Relaxed structures from a DFT study of interstitial C near the interface of amorphous Al2O3 on amorphous InGaZn4O7

They can include metastable forms and reference structures, such as a clean host or a free molecule. Learned potentials proposed many of the starting structures, and made any amorphous part.

A periodic cell (Al52CGa11In11O155Zn44, charge +3, net moment 1 μB), relaxed in r2SCAN:
274
Lattice="11 0 0 0 11 0 0 0 25.5228" pbc="T T T"
O 2.164 0.33 0.012
Al 3.604 1.364 0.062
Zn 3.558 4.389 0.065
Zn 0.529 1.327 0.177
O 5.503 3.879 0.176
O 8.548 7.749 0.19
Al 10.661 4.579 0.376
Zn 2.248 6.948 0.361
Zn 5.081 8.65 0.413
Ga 6.638 0.501 0.53
Zn 10.503 7.902 0.453
O 6.99 9.732 0.603
In 7.546 5.815 0.673
O 3.198 8.835 0.797
Zn 8.611 2.314 1.415
O 2.979 5.596 1.449
O 6.006 7.197 1.449
O 3.94 1.879 1.723
O 10.412 1.56 1.827
O 6.87 1.371 2.133
O 7.747 3.987 2.062
O 0.872 7.593 2.097
In 7.737 8.441 2.128
O 10.831 4.462 2.171
In 5.696 3.186 2.256
Zn 4.45 6.513 2.372
Zn 1.343 5.689 2.57
O 8.704 6.603 2.599
Zn 2.362 8.874 2.61
Zn 10.68 10.876 2.719
O 9.539 9.342 2.956
O 1.665 10.671 3.006
Ga 3.055 0.943 3.05
Zn 0.337 2.749 3.163
O 4.858 4.859 3.298
Zn 10.467 7.649 3.489
In 8.957 4.792 3.616
O 3.794 7.901 3.622
O 6.96 9.585 3.657
Zn 6.311 0.613 3.84
O 4.394 10.955 3.838
O 2.145 2.383 3.862
O 5.446 2.496 4.382
O 1.942 5.436 4.438
Zn 5.261 8.969 4.391
In 3.441 3.828 4.639
Ga 8.664 10.006 4.595
O 10.201 3.346 4.718
O 10.301 0.155 4.752
Zn 5.768 5.722 4.762
O 0.942 8.393 4.828
O 9.959 6.323 5.046
Zn 2.592 7.26 5.031
Zn 1.091 10.351 4.995
O 7.681 0.439 5.325
O 7.579 4.986 5.258
O 6.378 7.359 5.483
Zn 4.312 0.481 5.71
In 0.376 4.815 5.736
Zn 9.418 1.587 5.81
Ga 8.155 6.851 5.846
O 8.913 8.668 5.862
In 6.44 3.245 6.13
O 4.657 4.676 6.072
O 2.429 0.168 6.162
O 5.112 9.706 6.226
In 10.79 7.972 6.548
O 1.846 3.567 6.642
Zn 1.521 1.658 6.848
O 3.235 7.655 6.81
Zn 6.683 10.766 6.873
O 5.411 1.44 7.039
O 8.185 2.441 7.086
Zn 5.233 7.974 7.052
Zn 2.826 9.553 7.346
O 0.564 6.155 7.418
O 10.732 1.456 7.499
O 8.686 6.828 7.695
O 0.857 9.291 7.683
Zn 4.657 5.072 7.963
O 6.215 3.975 8.217
Zn 2.304 6.782 8.234
Zn 9.698 2.823 8.403
Zn 4.218 1.149 8.533
Ga 1.977 3.784 8.497
O 5.611 6.754 8.465
Zn 0.092 10.835 8.486
Zn 6.912 2.192 8.633
O 6.97 9.983 8.593
Zn 7.288 5.588 8.653
O 2.596 2.103 8.912
Zn 10.269 5.694 8.883
O 3.878 10.253 8.862
In 8.277 8.453 8.997
O 3.105 5.082 9.125
O 8.786 4.44 9.158
O 0.392 3.972 9.377
O 9.562 10.021 9.589
O 5.665 1.365 9.936
O 2.391 7.591 9.937
O 8.557 1.939 9.976
Zn 5.643 10.229 10.096
O 1.184 10.995 10.158
O 10.396 7.035 10.32
Zn 5.543 7.238 10.336
O 7.528 7.052 10.362
Ga 8.434 0.203 10.539
In 2.811 9.575 10.544
Ga 8.363 3.628 10.8
In 2.207 1.664 10.972
Ga 1.047 7.17 11.077
Zn 10.827 9.971 11.117
Zn 3.42 5.062 11.158
O 4.712 8.779 11.175
Zn 0.421 4.266 11.332
Ga 5.434 2.429 11.389
O 6.661 3.824 11.439
O 7.129 10.314 11.39
O 3.736 3.164 11.597
Zn 8.944 6.634 11.591
O 9.578 4.655 11.699
O 3.477 0.211 11.782
O 4.899 6.09 11.867
O 1.111 8.817 11.924
O 9.588 0.123 12.103
O 0.642 2.49 12.104
O 1.597 5.693 12.109
Zn 4.282 7.753 12.739
Zn 6.399 5.305 12.812
Ga 10.171 1.631 12.931
Zn 7.978 9.909 13.038
O 5.624 1.523 13.129
O 8.568 2.574 13.135
O 9.324 8.531 13.148
Al 4.057 0.489 13.4
O 8.277 6.059 13.472
Zn 9.304 4.392 13.621
Zn 0.245 8.835 13.626
Zn 4.213 3.241 13.911
O 2.771 7.544 13.884
Ga 7.043 2.304 14.143
Al 1.801 5.99 14.06
O 3.074 1.668 14.151
Zn 1.46 2.738 14.163
O 2.765 4.468 14.249
O 6.172 3.982 14.285
O 0.071 6.914 14.349
Al 9.242 7.259 14.345
O 5.811 8.037 14.258
O 4.188 9.995 14.391
O 0.013 1.328 14.473
O 10.94 4.154 14.464
C 6.144 6.894 14.632
O 7.141 10.415 14.713
O 1.307 9.816 14.859
Al 2.832 8.93 14.991
Al 5.636 9.792 15.455
Al 0.309 0.086 15.618
O 6.696 6.46 15.636
O 7.693 1.811 15.821
Al 5.846 4.62 15.997
O 1.778 5.99 15.959
O 9.238 7.69 16.026
O 9.677 10.39 15.965
Al 8.062 0.103 16.058
O 4.585 3.21 16.114
Al 2.982 4.447 16.147
O 4.4 5.688 16.076
Al 10.917 3.943 16.197
Al 0.227 6.819 16.202
O 1.574 3.233 16.294
O 5.3 0.183 16.64
O 3.232 8.412 16.611
O 10.275 5.498 16.836
O 6.203 8.863 16.838
O 7.434 4.311 16.858
O 0.815 0.59 17.139
O 0.452 8.334 17.119
Al 9.806 8.993 17.055
Al 4.838 1.821 17.168
O 9.815 3.034 17.177
Al 7.983 2.632 17.476
Al 3.569 6.496 17.484
Al 1.629 2.006 17.579
Al 8.685 5.351 17.619
O 7.705 10.932 17.786
O 3.085 4.753 17.947
Al 2.017 8.705 17.902
O 3.287 1.555 17.98
Al 6.412 7.637 18.085
Al 6.047 10.307 18.111
O 6.194 2.46 18.188
O 7.775 6.615 18.424
O 5.052 6.617 18.519
O 2.448 7.212 18.664
O 9.488 9.441 18.718
O 1.075 2.984 18.926
O 2.276 10.084 18.901
O 8.825 1.892 18.986
Al 10.202 3.078 19.119
O 9.111 4.55 19.172
Al 8.943 0.149 19.276
Al 3.342 0.42 19.349
O 6.016 8.919 19.269
O 5.108 0.245 19.397
Al 2.503 4.22 19.513
Al 5.738 3.12 19.757
O 3.933 3.118 20.113
O 6.443 4.729 20.081
O 1.107 5.312 20.09
Al 9.993 8.514 20.114
Al 8.136 5.604 20.223
Al 5.159 5.939 20.16
O 0.722 8.421 20.169
O 10.663 0.266 20.294
Al 1.999 6.974 20.374
O 9.202 7.044 20.455
Al 1.176 10.165 20.471
O 7.76 10.858 20.596
O 3.533 5.586 20.662
Al 5.004 8.662 20.7
O 2.411 0.477 20.849
Al 6.123 0.396 20.993
O 10.522 3.027 20.951
O 3.277 8.352 21.028
O 5.902 2.129 21.198
O 5.83 7.162 21.25
Al 0.559 4.36 21.447
Al 10.738 1.438 21.708
O 9.512 9.196 21.683
O 5.25 10.031 21.719
Al 4.218 2.663 21.883
O 2.182 3.761 22.065
O 8.375 5.55 22.06
O 1.805 6.644 22.173
Al 8.989 7.31 22.22
Al 8.412 10.505 22.262
O 0.936 10.079 22.395
Al 2.33 0.341 22.643
O 9.229 1.147 22.559
Al 3.257 5.352 22.556
O 3.947 1.171 22.81
O 4.694 4.12 22.831
Al 2.932 8.086 22.8
O 6.818 0.353 22.989
O 1.042 1.63 22.989
O 10.779 4.8 22.99
O 7.602 7.947 23.04
O 4.176 6.85 23.204
Al 5.944 7.23 23.151
O 10.407 7.492 23.295
O 7.538 3.394 23.414
Al 8.952 4.575 23.375
Al 10.6 9.314 23.414
Al 5.033 10.578 23.444
O 3.23 9.86 23.533
Al 7.885 1.68 23.572
Al 0.784 6.355 23.687
Al 1.619 3.28 23.808
O 8.945 9.96 23.927
Al 6.024 4.222 24.015
O 2.253 5.101 24.12
O 5.731 8.884 24.127
O 6.511 5.885 24.242
O 1.889 7.881 24.258
Al 7.687 8.896 24.585
O 3.006 2.748 24.776
O 5.035 0.423 25.119
O 0.378 3.168 25.14
O 0.271 9.559 25.131
Al 2.097 9.58 25.053
O 9.056 4.728 25.153
O 8.003 1.476 25.291
O 0.318 6.145 25.457

A periodic cell (Al52CGa11In11O155Zn44, charge +3, net moment 1 μB), relaxed in r2SCAN:
274
Lattice="11 0 0 0 11 0 0 0 25.5228" pbc="T T T"
O 2.161 0.349 0.005
Al 3.6 1.385 0.06
Zn 3.563 4.403 0.069
Zn 0.525 1.343 0.181
O 5.51 3.898 0.181
O 8.549 7.762 0.189
Al 10.66 4.598 0.387
Zn 2.243 6.959 0.366
Zn 5.076 8.658 0.418
Ga 6.637 0.511 0.53
Zn 10.501 7.915 0.472
O 6.989 9.742 0.607
In 7.545 5.822 0.679
O 3.194 8.846 0.8
Zn 8.613 2.32 1.419
O 6.003 7.206 1.445
O 2.979 5.605 1.452
O 3.929 1.905 1.72
O 10.41 1.565 1.828
O 6.871 1.374 2.134
O 7.75 3.986 2.069
O 0.869 7.598 2.1
In 7.736 8.443 2.128
O 10.833 4.474 2.179
In 5.7 3.19 2.263
Zn 4.459 6.508 2.374
Zn 1.347 5.699 2.582
O 8.693 6.599 2.588
Zn 2.366 8.87 2.621
Zn 10.68 10.876 2.714
Ga 3.047 0.943 3.037
O 9.541 9.338 2.951
O 1.66 10.669 2.996
Zn 0.334 2.756 3.164
O 4.875 4.863 3.31
Zn 10.473 7.65 3.503
In 8.954 4.797 3.625
O 3.792 7.888 3.622
O 6.957 9.573 3.664
Zn 6.316 0.589 3.825
O 4.397 10.948 3.792
O 2.139 2.379 3.866
O 5.434 2.476 4.386
O 1.951 5.435 4.443
Zn 5.253 8.952 4.396
In 3.445 3.827 4.628
Ga 8.67 9.996 4.595
O 10.303 0.15 4.747
O 10.205 3.344 4.724
Zn 5.761 5.741 4.797
O 0.958 8.376 4.833
O 9.963 6.312 5.036
Zn 1.09 10.331 4.992
Zn 2.62 7.252 5.061
O 7.676 0.419 5.33
O 7.577 4.987 5.267
O 6.389 7.373 5.517
Zn 4.321 0.522 5.658
In 0.381 4.82 5.739
Zn 9.417 1.575 5.806
O 8.938 8.653 5.844
Ga 8.163 6.851 5.862
O 2.442 0.188 6.116
In 6.445 3.232 6.127
O 4.66 4.656 6.069
O 5.033 9.716 6.194
O 1.851 3.561 6.638
In 10.803 7.968 6.561
Zn 1.491 1.665 6.74
O 3.28 7.639 6.829
Zn 6.655 10.721 6.85
O 5.433 1.414 7.029
O 8.2 2.432 7.082
Zn 5.321 8.047 7.137
Zn 2.876 9.555 7.283
O 0.574 6.154 7.423
O 10.748 1.448 7.486
O 0.885 9.319 7.642
O 8.725 6.813 7.7
Zn 4.662 5.06 7.951
O 6.217 3.946 8.208
Zn 2.322 6.784 8.237
Zn 9.729 2.818 8.391
O 6.812 9.646 8.435
Zn 4.22 1.147 8.507
Ga 1.984 3.759 8.493
O 5.635 6.701 8.461
Zn 0.11 10.833 8.484
Zn 6.945 2.185 8.628
Zn 7.304 5.556 8.644
O 3.859 10.26 8.841
Zn 10.28 5.692 8.9
O 2.63 2.109 8.959
O 8.804 4.419 9.145
O 3.106 5.074 9.111
In 8.321 8.402 9.062
O 0.402 3.961 9.372
O 9.539 10.045 9.579
O 5.71 1.296 9.893
O 2.336 7.6 9.939
O 8.607 1.918 9.982
Zn 5.653 10.158 9.997
O 1.175 10.973 10.171
O 10.368 7.052 10.335
Zn 5.579 7.192 10.322
O 7.548 6.992 10.398
In 2.801 9.561 10.517
Ga 8.48 0.218 10.617
Ga 8.423 3.612 10.795
In 2.213 1.64 10.987
Zn 3.427 5.04 11.116
Ga 1.026 7.16 11.109
O 4.703 8.742 11.092
Zn 10.829 9.951 11.129
Zn 0.466 4.244 11.332
O 7.137 10.253 11.314
Ga 5.466 2.349 11.351
O 6.694 3.737 11.376
O 3.791 3.138 11.608
O 9.63 4.647 11.687
Zn 8.964 6.649 11.671
O 3.488 0.181 11.773
O 4.919 6.028 11.844
O 1.031 8.779 11.995
O 0.644 2.458 12.102
O 1.65 5.669 12.078
O 9.583 0.065 12.166
Zn 6.441 5.21 12.682
Zn 4.284 7.722 12.652
Ga 10.178 1.604 12.949
Zn 7.808 9.827 13.037
O 5.66 1.476 13.103
O 8.582 2.563 13.121
O 9.1 8.405 13.292
Al 4.069 0.491 13.381
O 8.184 5.912 13.42
Zn 9.373 4.402 13.611
Zn 0.056 8.67 13.683
Zn 4.182 3.288 13.768
O 6.034 8.006 13.756
O 2.865 7.537 13.867
O 3.096 1.693 14.108
Ga 7.05 2.312 14.121
Al 1.86 6.031 14.069
Zn 1.462 2.715 14.197
O 6.13 3.98 14.252
O 2.783 4.495 14.275
O 0.205 6.832 14.331
O 4.192 10.018 14.417
O 0.024 1.304 14.484
O 10.951 4.077 14.485
Al 8.623 7.236 14.523
C 5.979 7.329 14.8
O 1.256 9.749 14.8
O 7.09 10.437 14.763
Al 2.812 8.925 14.959
O 6.946 6.826 15.406
Al 0.322 0.033 15.591
Al 5.554 9.989 15.559
O 7.686 1.838 15.821
Al 5.828 4.535 15.983
O 1.89 6.044 16.028
O 9.671 10.374 15.969
Al 8.079 0.13 16.065
O 4.557 3.216 16.126
Al 3.008 4.451 16.15
O 4.528 5.721 16.091
Al 0.241 6.823 16.143
O 9.322 7.649 16.06
Al 10.924 3.93 16.214
O 1.591 3.239 16.309
O 3.231 8.461 16.597
O 5.265 0.284 16.73
O 7.457 4.383 16.778
O 10.322 5.49 16.845
O 6.13 8.93 16.839
O 0.856 0.56 17.101
O 0.474 8.337 17.116
Al 9.84 8.991 17.071
Al 4.808 1.903 17.249
O 9.816 3.024 17.184
Al 3.542 6.529 17.441
Al 7.992 2.679 17.471
Al 1.608 1.999 17.584
Al 8.7 5.42 17.595
O 7.7 10.967 17.791
O 3.137 4.765 17.945
Al 2.026 8.733 17.897
O 3.262 1.594 18.033
Al 6.377 7.694 18.091
O 6.201 2.557 18.2
Al 6.048 10.378 18.168
O 7.756 6.676 18.37
O 5.018 6.687 18.528
O 2.45 7.239 18.663
O 9.489 9.471 18.719
O 1.056 3.001 18.917
O 2.286 10.1 18.924
O 8.808 1.925 19.001
Al 10.191 3.108 19.122
O 9.082 4.58 19.144
Al 8.942 0.18 19.286
O 6.018 8.973 19.285
O 5.109 0.314 19.436
Al 3.335 0.446 19.383
Al 2.512 4.244 19.5
Al 5.745 3.17 19.793
O 3.937 3.15 20.125
O 6.438 4.785 20.087
O 1.112 5.324 20.085
Al 9.984 8.536 20.113
Al 8.126 5.622 20.228
Al 5.143 5.989 20.151
O 0.712 8.437 20.181
O 10.659 0.29 20.298
Al 2 6.996 20.369
O 9.168 7.075 20.441
Al 1.171 10.178 20.486
O 7.753 10.889 20.603
O 3.529 5.613 20.667
Al 4.995 8.695 20.71
O 2.391 0.502 20.869
Al 6.126 0.442 21.041
O 10.516 3.057 20.951
O 3.269 8.38 21.036
O 5.905 2.179 21.23
O 5.822 7.198 21.254
Al 0.573 4.376 21.449
Al 10.734 1.465 21.71
O 9.504 9.214 21.682
O 5.239 10.063 21.729
Al 4.195 2.697 21.9
O 2.193 3.772 22.072
O 8.391 5.566 22.058
O 1.801 6.661 22.173
Al 8.982 7.333 22.216
Al 8.413 10.526 22.265
O 0.925 10.099 22.408
O 9.226 1.17 22.562
Al 3.258 5.378 22.562
Al 2.318 0.364 22.661
O 3.939 1.194 22.816
O 4.691 4.15 22.843
Al 2.923 8.106 22.805
O 6.814 0.38 22.986
O 1.03 1.657 22.997
O 10.79 4.808 22.995
O 7.598 7.965 23.042
O 4.172 6.875 23.21
Al 5.939 7.253 23.155
O 10.402 7.507 23.289
O 7.542 3.418 23.417
Al 8.96 4.593 23.379
Al 10.596 9.328 23.426
O 3.222 9.878 23.54
Al 5.02 10.592 23.455
Al 7.884 1.704 23.575
Al 0.781 6.374 23.69
Al 1.612 3.307 23.817
O 8.941 9.978 23.929
Al 6.026 4.245 24.02
O 2.252 5.123 24.124
O 5.727 8.905 24.13
O 6.512 5.907 24.242
O 1.881 7.897 24.262
Al 7.687 8.91 24.589
O 3.004 2.77 24.773
O 5.032 0.441 25.123
O 0.265 9.572 25.142
Al 2.091 9.594 25.062
O 0.379 3.187 25.153
O 9.058 4.744 25.157
O 7.999 1.49 25.291
O 0.314 6.162 25.458

A periodic cell (Al52CGa11In11O155Zn44, charge +2), relaxed in r2SCAN:
274
Lattice="11 0 0 0 11 0 0 0 25.5228" pbc="T T T"
Al 3.629 1.375 0.057
Zn 3.583 4.421 0.076
Zn 0.553 1.356 0.219
O 5.541 3.939 0.185
O 8.559 7.762 0.175
Al 10.672 4.605 0.363
Zn 2.239 6.985 0.387
Zn 5.088 8.664 0.362
Ga 6.648 0.507 0.515
Zn 10.508 7.92 0.474
O 6.99 9.732 0.576
In 7.55 5.819 0.663
O 3.207 8.858 0.789
Zn 8.622 2.314 1.425
O 6.006 7.208 1.412
O 2.984 5.617 1.458
O 3.955 1.886 1.715
O 10.421 1.562 1.842
O 6.881 1.37 2.124
O 7.759 3.989 2.069
O 0.874 7.61 2.083
In 7.736 8.454 2.121
O 10.834 4.488 2.157
In 5.705 3.195 2.28
Zn 4.471 6.523 2.376
Zn 1.346 5.707 2.59
O 8.706 6.613 2.582
Zn 2.361 8.895 2.638
Zn 10.708 10.896 2.8
O 9.53 9.361 2.964
O 1.667 10.681 3.033
Ga 3.046 0.951 3.05
Zn 0.333 2.787 3.167
O 4.879 4.88 3.326
Zn 10.469 7.665 3.5
In 8.942 4.817 3.638
O 3.789 7.892 3.624
O 6.946 9.554 3.678
Zn 6.33 0.584 3.821
O 2.155 2.429 3.816
O 4.414 10.956 3.778
O 5.448 2.484 4.393
Zn 5.235 8.958 4.435
O 1.93 5.447 4.456
In 3.427 3.854 4.646
Ga 8.658 9.99 4.622
O 10.191 3.359 4.715
O 10.285 0.147 4.8
Zn 5.734 5.766 4.835
O 0.941 8.354 4.8
O 9.947 6.305 5.065
Zn 2.614 7.266 5.072
Zn 1.048 10.313 5.182
O 7.555 5.007 5.274
O 7.661 0.415 5.351
Zn 4.336 0.59 5.626
O 6.356 7.384 5.595
In 0.357 4.824 5.77
Zn 9.428 1.593 5.861
Ga 8.13 6.846 5.929
O 8.92 8.632 5.856
O 2.478 0.294 6.115
O 4.648 4.654 6.093
In 6.442 3.245 6.155
O 4.961 9.739 6.212
In 10.787 7.939 6.553
O 1.821 3.623 6.689
O 3.28 7.646 6.841
Zn 1.538 1.694 6.926
Zn 6.617 10.732 6.86
O 5.433 1.43 7.03
O 8.202 2.469 7.117
Zn 5.367 8.1 7.247
Zn 2.944 9.596 7.249
O 0.865 9.491 7.346
O 10.725 1.527 7.533
O 0.527 6.167 7.484
O 8.681 6.806 7.767
Zn 4.659 5.087 7.976
O 6.208 3.965 8.232
Zn 2.329 6.775 8.231
O 6.73 9.533 8.369
Zn 0.069 10.837 8.432
Zn 4.204 1.139 8.5
Zn 9.697 2.864 8.502
Ga 1.95 3.833 8.552
O 5.606 6.708 8.572
Zn 6.956 2.223 8.677
Zn 7.277 5.559 8.774
O 2.566 2.109 8.854
O 3.845 10.251 8.878
Zn 10.222 5.723 9.003
O 3.113 5.11 9.153
In 8.264 8.396 9.165
O 8.766 4.43 9.32
O 0.393 4.005 9.488
O 9.54 10.036 9.509
O 5.677 1.292 9.855
O 2.197 7.66 9.883
O 8.572 1.96 10.05
Zn 5.643 10.135 9.985
O 1.144 10.928 10.082
O 7.53 7.021 10.524
O 10.298 7.044 10.467
Zn 5.554 7.127 10.466
Ga 8.55 0.234 10.599
In 2.815 9.508 10.575
In 2.111 1.636 10.89
Ga 8.318 3.637 10.998
Ga 0.995 7.153 11.143
Zn 10.857 9.88 11.081
Zn 3.472 5.059 11.198
O 4.739 8.764 11.188
O 7.219 10.181 11.183
Ga 5.361 2.405 11.271
O 3.662 3.112 11.491
O 6.573 3.757 11.501
Zn 0.35 4.296 11.48
O 3.241 0.143 11.793
O 9.518 4.72 11.893
Zn 8.854 6.69 11.922
O 4.908 6.067 12.015
O 0.623 2.46 12.108
O 1.692 5.682 12.094
O 1.012 8.75 12.058
O 9.637 10.999 12.126
O 5.523 1.278 12.835
Ga 10.198 1.545 12.934
Zn 7.765 9.649 12.917
O 8.582 2.444 13.026
Zn 4.811 7.894 12.959
Al 3.964 0.446 13.321
Zn 6.102 5.242 13.332
O 9.049 8.282 13.455
O 7.932 5.938 13.707
Zn 10.966 8.571 13.718
Ga 7.056 1.776 13.801
Zn 9.163 4.452 13.817
Zn 4.273 3.154 13.946
O 3.119 7.552 13.889
Al 2.095 6.08 13.961
O 3.075 1.665 14.133
O 6.458 8.56 14.057
Zn 1.434 2.683 14.158
O 6.276 3.398 14.322
O 2.871 4.474 14.274
O 0.486 6.818 14.371
O 4.225 10.026 14.379
O 0.012 1.234 14.487
O 10.837 3.977 14.478
O 7.226 0.029 14.624
Al 7.862 7.454 14.679
O 1.248 9.688 14.794
Al 2.851 8.945 14.94
Al 5.821 9.906 15.249
C 5.537 6.02 15.299
Al 0.283 10.945 15.584
O 6.428 6.733 15.893
O 4.484 5.794 15.995
O 9.587 10.329 15.965
O 7.778 2.094 16.118
O 4.58 3.14 16.138
Al 6.422 3.453 16.13
O 2.084 6.003 16.123
Al 0.495 6.762 16.126
Al 8.134 0.371 16.179
Al 0.009 3.967 16.187
Al 3.084 4.358 16.157
O 8.86 7.511 16.237
O 1.65 3.223 16.285
O 5.363 0.274 16.574
O 3.159 8.457 16.606
O 7.761 4.469 16.709
O 6.411 9.072 16.713
O 10.444 5.543 16.806
O 0.35 8.293 17.046
Al 9.668 8.902 17.033
O 0.823 0.489 17.092
Al 4.753 1.764 17.269
O 10.18 2.949 17.288
Al 8.746 5.805 17.373
Al 3.422 6.543 17.453
Al 1.532 1.966 17.558
Al 8.409 2.971 17.66
Al 6.329 7.657 17.838
O 7.746 0.05 17.866
O 3.238 4.741 17.936
Al 1.92 8.759 17.868
O 3.196 1.517 17.979
O 6.154 2.748 18.033
Al 6.096 10.377 18.021
O 4.953 6.715 18.432
O 7.679 6.69 18.483
O 2.326 7.243 18.637
O 9.503 9.471 18.697
O 2.268 10.082 18.923
O 1.199 2.97 18.979
O 9.076 4.554 18.954
O 8.948 1.985 19.085
O 5.878 8.969 19.094
Al 10.375 3.177 19.189
Al 8.991 0.209 19.277
O 5.144 0.407 19.28
Al 3.336 0.419 19.353
Al 2.564 4.227 19.49
Al 5.733 3.212 19.7
O 6.431 4.803 20.027
O 3.953 3.124 20.101
O 1.129 5.306 20.059
Al 8.139 5.642 20.076
Al 5.162 6.032 20.058
Al 10.001 8.541 20.083
O 0.721 8.45 20.195
O 10.7 0.303 20.307
Al 1.989 7 20.36
O 9.294 7.019 20.389
Al 1.189 10.177 20.5
O 3.56 5.613 20.622
Al 4.991 8.714 20.607
O 7.789 10.892 20.576
O 2.442 0.474 20.864
Al 6.159 0.461 20.92
O 10.582 3.101 20.991
O 3.275 8.372 21.005
O 5.96 2.194 21.128
O 5.835 7.241 21.176
Al 0.628 4.431 21.484
O 9.503 9.203 21.647
O 5.246 10.106 21.613
Al 10.768 1.482 21.717
Al 4.273 2.689 21.86
O 8.399 5.549 21.97
O 2.227 3.795 22.075
O 1.821 6.635 22.154
Al 9.021 7.303 22.158
Al 8.43 10.53 22.238
O 0.94 10.111 22.413
Al 3.296 5.368 22.538
O 9.252 1.175 22.551
Al 2.356 0.371 22.653
O 3.989 1.202 22.784
O 4.729 4.138 22.816
Al 2.963 8.101 22.778
O 6.831 0.385 22.951
O 1.079 1.668 22.982
O 10.798 4.847 23
O 7.64 7.939 23.002
Al 5.975 7.25 23.082
O 4.21 6.866 23.16
Al 8.953 4.618 23.337
O 10.429 7.509 23.256
O 7.553 3.416 23.401
Al 10.609 9.322 23.41
Al 5.063 10.614 23.384
O 3.261 9.88 23.503
Al 7.903 1.703 23.562
Al 0.807 6.384 23.688
Al 1.666 3.305 23.82
O 8.952 9.974 23.901
Al 6.046 4.25 24.009
O 2.291 5.128 24.121
O 5.758 8.912 24.061
O 6.544 5.912 24.195
O 1.926 7.893 24.237
Al 7.704 8.892 24.553
O 3.057 2.773 24.773
Al 2.112 9.592 25.035
O 5.055 0.439 25.087
O 0.417 3.193 25.147
O 9.069 4.753 25.127
O 0.286 9.553 25.12
O 8.012 1.49 25.281
O 0.332 6.172 25.445
O 2.177 0.353 25.489
